First-principles data

- mercury sulfide (HgS) (Pnma), temperature: 900, carriers: electrons, doping: 19: strained cells' stresses (r²SCAN+rVV10) longitudinal modulus, as AMSET was given it 43 GPa
- CrB4O6N (P63/m): r²SCAN+U (remark: without scattering by spins) lattice thermal conductivity along a at 300 K by the Boltzmann equation in r2SCAN+U 23.24 W/(m K), lattice thermal conductivity along b at 300 K by the Boltzmann equation in r2SCAN+U 23.24 W/(m K), lattice thermal conductivity along c at 300 K by the Boltzmann equation in r2SCAN+U 21.66 W/(m K), lattice thermal conductivity in its best direction at 300 K by the Boltzmann equation in r2SCAN+U 23.24 W/(m K), mean lattice thermal conductivity with one isotope of each element at 300 K by the Boltzmann equation in r2SCAN+U 23.18 W/(m K)
- potassium metavanadate (KVO3) (Pbcm): r²SCAN+rVV10 shear modulus 15 GPa, Young's modulus 39 GPa
- Y4CuGa12 (Im-3m): r²SCAN, from the optical spectrum plasma energy of the free electrons 4.29 eV
- Rb3NaCuSiAs3 (P-6): r²SCAN+rVV10 magnetic moment 0.0 μB per atom
- Ni8Pd (I4/mmm): DFT (r2SCAN) largest atomic moment 0.86 μB, magnetisation 0.75 T, size of the spin polarisation at Fermi level 76 %, lead of parallel spins over the best other order 79 meV per magnetic atom
- ZnGe2Se (R3m): DFT (r2SCAN) calculated least direct gap 0.96 eV
- Cs4Cd3Te7 (Cm): r²SCAN+rVV10 volume 42 Å³ per atom